Calculations on LiZn2GaO4 [Pmn21] with r²SCAN yield an energy of formation of -1.92 eV per atom.
Calculations on La4Ni2GaSi3BrF [R3m, No. 160] with r²SCAN+rVV10 yield an energy of formation of -1.35 eV per atom.